a mean-field microkinetic model on optB88-vdW//rev-vdW-DF2 (worse than guessing on published processes) run on CoSi2 growth by thermal ALD from cobalt N,N'-dimethylacetamidinate, Co(Me-amd)2, and then SiH3Cl on silicon-terminated CoSi2(111), doses: 10 Pa for 2 s then 100 Pa for 10 s, with 5 s purges, Me-amd: N,N'-dimethylacetamidinate (remark: this model missed its lab check; growth from the precursor alone may be false; the precursor already loosens a ligand as it lands; the model has no sink for the precursor's carbon, so any that stays limits growth; some by-products' volatility is assumed; saturation is unsure, as dense layers rebuild the surface; self-limited growth, with solid C favoured; the amount may depend on the film's assumed reach) finished: net areal density of Co atoms added per cycle at 200 °C = 5.2 atoms/nm², net areal density of Si atoms added per cycle at 200 °C = 9.4 atoms/nm²
a mean-field microkinetic model on optB88-vdW//rev-vdW-DF2 (worse than guessing on published processes) run on CpCo(CO)2/purge/SiCl4/purge/H2/purge cycle for thermal CoSi ALD on the Co/Si-terminated CoSi(100) substrate, doses: 10 Pa for 2 s then 100 Pa for 10 s then 100 Pa for 10 s, with 5 s purges (remark: this model missed its lab check; growth from the precursor alone may be false; the model has no sink for the precursor's carbon, so any that stays limits growth; self-limited growth, with solid SiC favoured) finished: net areal density of Co atoms added per cycle at 300 °C = 1.0 atoms/nm², net areal density of Si atoms added per cycle at 300 °C = 1.0 atoms/nm²